Task: estimate the r2SCAN on r2SCAN+rVV10 geometries result for the reaction Zn-O + NH3 → Zn-NH2 + H-O of one molecule with one Zn-O bond in amorphous ZnSnO3 (at one 1.92 Å bond picked for a low transition state, with the attacked Zn bonded to 4 O, and the leaving O to 2 Zn and 1 Sn at angles of 123° and 125° to the bond) (remark: barely checked against measurements; a learned potential made the glass; other bonds change too; probably about 0.2 eV too low, to judge by coupled cluster on molecules; the search is unsure in glasses with a metal; includes the molecule's move from another atom, where it may react more easily; the attacked bond doesn't fully break).
Answer: energy barrier relative to the most stable pre-reaction complex at the bond 0.73 eV

Q: What does rev-vdW-DF2 give for SiH2Cl2 adsorbed on Si-terminated MnP-type RhSi(011) (axes b < a < c) precovered with 12.6 Si per nm² (1.58 nm² cell) (remark: this method missed its lab check on clean surfaces; an adsorbed state may be short-lived; the search may have missed a lower arrangement of the layer)?
A: The adsorption energy difference from the bare surface (positive if weaker) is 0.05 eV.